DFT (r2SCAN) predicts that a (100)-oriented surface of tetragonal Li2SrGeS4 (No. 121) (terminated by 2 S over Li2SrGe) has an occupied surface-state energy referenced to the valence band top of 0.11 eV and a directionally averaged tensile surface stress of 0.8 N/m.